{"formula": "KVSe2", "sg": "R-3m", "xc": "r²SCAN", "Bader volume averaged over K sites [Å³]": 20.7, "Bader volume averaged over V sites [Å³]": 11.1, "Bader volume averaged over Se sites [Å³]": 32.0}
{"formula": "Zn2YCa", "sg": "Fm-3m", "xc": "r²SCAN", "Bader volume averaged over Ca sites [Å³]": 14.3, "Bader volume averaged over Y sites [Å³]": 18.9, "Bader volume averaged over Zn sites [Å³]": 29.7}
{"formula": "Rb2LiCdBr5", "sg": "Cmc21", "xc": "r2SCAN+rVV10", "Bader volume averaged over Rb sites [Å³]": 27.8, "Bader volume averaged over Li sites [Å³]": 3.9, "Bader volume averaged over Cd sites [Å³]": 17.6, "Bader volume averaged over Br sites [Å³]": 40.9}
{"formula": "Pt2Ca2Ba", "sg": "I4/mmm", "xc": "r²SCAN", "Bader volume averaged over Ba sites [Å³]": 29.7, "Bader volume averaged over Ca sites [Å³]": 15.2, "Bader volume averaged over Pt sites [Å³]": 39.7}
{"formula": "nine-layer rhombohedral barium ruthenate", "xc": "r²SCAN", "Bader volume averaged over Ba sites [Å³]": 22.2, "Bader volume averaged over Ru sites [Å³]": 10.3, "Bader volume averaged over O sites [Å³]": 12.2}
{"formula": "Pt2Pd5Zr", "sg": "Pbam", "xc": "r²SCAN", "Bader volume averaged over Zr sites [Å³]": 11.8, "Bader volume averaged over Pd sites [Å³]": 15.3, "Bader volume averaged over Pt sites [Å³]": 18.1}
{"formula": "Mo3Nb2Ta2", "sg": "R-3m", "xc": "r²SCAN", "Bader volume averaged over Ta sites [Å³]": 16.8, "Bader volume averaged over Nb sites [Å³]": 15.6, "Bader volume averaged over Mo sites [Å³]": 17.7}
{"formula": "AuCuSb4", "sg": "P2_1/c", "xc": "r²SCAN", "Bader volume averaged over Cu sites [Å³]": 14.9, "Bader volume averaged over Au sites [Å³]": 23.7, "Bader volume averaged over Sb sites [Å³]": 26.1}
{"formula": "Tl5SbS4Cl2", "sg": "Amm2", "xc": "r2SCAN+rVV10", "Bader volume averaged over Tl sites [Å³]": 31.3, "Bader volume averaged over Sb sites [Å³]": 18.5, "Bader volume averaged over S sites [Å³]": 30.1, "Bader volume averaged over Cl sites [Å³]": 31.8}
{"formula": "C4H7N7O4", "sg": "P-1", "xc": "r2SCAN+rVV10", "Bader volume averaged over C sites [Å³]": 6.8, "Bader volume averaged over H sites [Å³]": 4.5, "Bader volume averaged over O sites [Å³]": 15.5, "Bader volume averaged over N sites [Å³]": 11.1}
{"formula": "LiNa2RbCl4", "sg": "Cmcm", "xc": "r2SCAN+rVV10", "Bader volume averaged over Rb sites [Å³]": 27.2, "Bader volume averaged over Na sites [Å³]": 9.2, "Bader volume averaged over Li sites [Å³]": 3.4, "Bader volume averaged over Cl sites [Å³]": 35.7}
{"formula": "CaMgIr2Ga2", "sg": "P-3m1", "xc": "r²SCAN", "Bader volume averaged over Ca sites [Å³]": 14.1, "Bader volume averaged over Mg sites [Å³]": 5.2, "Bader volume averaged over Ir sites [Å³]": 28.1, "Bader volume averaged over Ga sites [Å³]": 17.1}
{"formula": "Al2Ga6Ca", "sg": "Immm", "xc": "r²SCAN", "Bader volume averaged over Ca sites [Å³]": 14.9, "Bader volume averaged over Ga sites [Å³]": 22.2, "Bader volume averaged over Al sites [Å³]": 13.6}
{"formula": "ScY6La5", "sg": "C2/m", "xc": "r²SCAN", "Bader volume averaged over La sites [Å³]": 37.7, "Bader volume averaged over Y sites [Å³]": 32.5, "Bader volume averaged over Sc sites [Å³]": 33.3}
{"formula": "Au2Cu6Rh", "sg": "P6/mmm", "xc": "r²SCAN", "Bader volume averaged over Rh sites [Å³]": 16.1, "Bader volume averaged over Cu sites [Å³]": 11.3, "Bader volume averaged over Au sites [Å³]": 17.7}
{"formula": "PmPr2K3O6", "sg": "C2/m", "xc": "r²SCAN", "Bader volume averaged over K sites [Å³]": 19.6, "Bader volume averaged over Pr sites [Å³]": 18.0, "Bader volume averaged over Pm sites [Å³]": 16.7, "Bader volume averaged over O sites [Å³]": 17.2}
{"formula": "IrCdF6", "sg": "R-3", "xc": "r²SCAN", "Bader volume averaged over Cd sites [Å³]": 14.4, "Bader volume averaged over Ir sites [Å³]": 12.1, "Bader volume averaged over F sites [Å³]": 14.2}
{"formula": "NpBa2Cs3Se6", "sg": "C2/m", "xc": "r2SCAN+rVV10", "Bader volume averaged over Cs sites [Å³]": 40.3, "Bader volume averaged over Ba sites [Å³]": 28.7, "Bader volume averaged over Np sites [Å³]": 20.0, "Bader volume averaged over Se sites [Å³]": 41.3}
{"formula": "AcSb3S6", "sg": "P2_1/m", "xc": "r2SCAN+rVV10", "Bader volume averaged over Ac sites [Å³]": 23.0, "Bader volume averaged over Sb sites [Å³]": 23.5, "Bader volume averaged over S sites [Å³]": 28.2}
{"formula": "W2MnRbO8", "sg": "C2/m", "xc": "r2SCAN+U", "Bader volume averaged over Rb sites [Å³]": 25.5, "Bader volume averaged over Mn sites [Å³]": 7.7, "Bader volume averaged over W sites [Å³]": 12.1, "Bader volume averaged over O sites [Å³]": 18.2}
{"formula": "RhFe3Ta2", "sg": "P6_3/mmc", "xc": "r²SCAN", "Bader volume averaged over Ta sites [Å³]": 15.1, "Bader volume averaged over Fe sites [Å³]": 12.1, "Bader volume averaged over Rh sites [Å³]": 17.3}
{"formula": "C6H13FO5", "sg": "P2_1", "xc": "r2SCAN+rVV10", "Bader volume averaged over C sites [Å³]": 6.4, "Bader volume averaged over H sites [Å³]": 4.4, "Bader volume averaged over O sites [Å³]": 15.1, "Bader volume averaged over F sites [Å³]": 15.1}
{"formula": "PaNbO5", "sg": "P2221", "xc": "r²SCAN", "Bader volume averaged over Pa sites [Å³]": 15.4, "Bader volume averaged over Nb sites [Å³]": 9.5, "Bader volume averaged over O sites [Å³]": 15.2}
{"formula": "Co2(SeO3)Cl2", "sg": "P21/m", "xc": "r2SCAN+U+rVV10", "Bader volume averaged over Co sites [Å³]": 9.8, "Bader volume averaged over Se sites [Å³]": 15.3, "Bader volume averaged over Cl sites [Å³]": 27.4, "Bader volume averaged over O sites [Å³]": 12.3}